When trigonal CdAs2O6(10-11) covered by 3C-Ag(111), lattice match 3 is calculated with r2SCAN+rVV10 (remark: this method failed a lab check: work of separation), the work of separation is 0.904 J/m².
When ZnGeAs2 (I-42d) is measured, the density is 5.32 g/cm³ (chalcopyrite). We ran r2SCAN on chalcopyrite zinc germanium diarsenide and found that its density is 5.30 g/cm³, its energy above competing phases is -61 meV/atom and its cohesive energy is 3.00 eV/atom.
When cubic Rb2PtCl6(100) covered by cubic BP(100) is calculated with r2SCAN+rVV10, the shortest distance across is 2.97 Å.
When CsCl-type VTc(110) covered by cubic ZrIr3(100) is calculated with r2SCAN+rVV10, the work of separation is 5.88 J/m², the shortest distance across is 2.36 Å and the contact potential is 0.291 eV.
We ran r2SCAN+rVV10 on Pm-3m FeCo(110) on Pm-3m FeNi3(110) and found that its work of separation is 4.49 J/m², its shortest distance across is 2.25 Å and its contact potential is 0.544 eV.
We ran r2SCAN+rVV10 on the Mo2C(111)/NiAl(110) interface and found that its work of separation is 2.85 J/m², its work of adhesion (at most twice the metal's surface energy) is 2.85 J/m², its contact angle is 64.8 degrees and its spacing is 1.80 Å.
We ran r2SCAN+rVV10 on SiO2(110) [I-42d] covered by polar orthorhombic ZrO2(100) and found that its shortest distance across is 1.63 Å and its interface dipole is -1.11 eV.
We ran r2SCAN+rVV10 on hexagonal WSe2(0001) covered by orthorhombic LaBO3(011) and found that its work of separation is 0.402 J/m², its shortest distance across is 3.26 Å and its interface dipole is -0.262 eV.
We ran r2SCAN+rVV10 on the polar orthorhombic hafnia-structured ZrO2(100)/Pd(111) interface and found that its spacing is 1.73 Å.
When fcc Cu(110) covered by NaCl-type PaN(100), lattice match 4 is calculated with r2SCAN+rVV10, the work of separation is 2.47 J/m², the shortest distance across is 2.14 Å and the contact potential is -1.74 eV.
When cubic InSb(100) covered by tetragonal BAsO4(100), lattice match 2 is calculated with r2SCAN+rVV10, the work of separation is 0.601 J/m², the shortest distance across is 2.04 Å and the interface dipole is 1.39 eV.
When I41/a ZrGeO4(001) on R-3m GaGeTe(0001) is calculated with r2SCAN+rVV10 with HSE06 band edges, the valence offset (film less substrate) is -4.17 eV and the conduction offset (film less substrate) is 0.845 eV.
We ran r2SCAN+rVV10 with HSE06 band edges on F-43m AlAs(100) on I4mm Pb2ZrTiO6(110) [perovskite (100)] and found that its valence offset (film less substrate) is 2.19 eV.
We ran r2SCAN+rVV10 on orthorhombic Zn2SnO4(100) [spinel (110)] covered by monoclinic CuAl(11-2) and found that its shortest distance across is 1.79 Å and its interface dipole is -0.157 eV.
We ran r2SCAN+rVV10 on cubic antiperovskite Na3OCl(100) covered by face-centered cubic Al(100) (remark: this method failed a lab check: work of separation) and found that its work of separation is 1.29 J/m².
We ran r2SCAN+rVV10 on the polar orthorhombic hafnia-structured ZrO2(100)/Ag(111) interface and found that its spacing is 2.19 Å.
When F-43m ErAuSn(100) on P212121 Rb2S5(001) is calculated with r2SCAN+rVV10 with HSE06 band edges (remark: 4f levels left out), the valence offset (film less substrate) is 1.23 eV and the conduction offset (film less substrate) is -1.50 eV.
We ran r2SCAN+rVV10 with HSE06 band edges on I-42d ZnSnAs2(110) on P-4m2 AlInAs2(100) [zincblende (110)] and found that its valence offset (film less substrate) is 0.309 eV and its conduction offset (film less substrate) is -0.445 eV.
When MgCl2 on HgI2 is calculated with r2SCAN+rVV10 with HSE06 band edges (remark: this method failed a lab check: barrier for holes), the hole barrier from the lower sheet into the upper is 2.73 eV.
When C2/c Bi2Se3O10(100) on R3c BiAlO3(11-20) is calculated with r2SCAN+rVV10, the shortest distance across is 1.76 Å.
We ran r2SCAN+rVV10 on InSe(0001) [P63/mmc] covered by cubic Rb2S(111) and found that its work of separation is 0.192 J/m², its shortest distance across is 3.42 Å and its interface dipole is -1.37 eV.
We ran r2SCAN+rVV10 on Im-3m Na(100) on I4/mmm Pt2Si(100) and found that its work of separation is 1.81 J/m², its shortest distance across is 2.79 Å and its contact potential is -2.65 eV.
When pyrite-type PdSb2(100) on a cubic Si(111) substrate is calculated with r2SCAN+rVV10 with HSE06 band edges (remark: this method failed a lab check: a barrier's change between two metals on one substrate), the electron barrier is 0.675 eV and the hole barrier is 0.441 eV.
We ran r2SCAN+rVV10 on cubic RbBr(100) covered by tetragonal Bi2OS2(001) and found that its work of separation is 0.241 J/m², its shortest distance across is 3.42 Å and its interface dipole is 0.520 eV.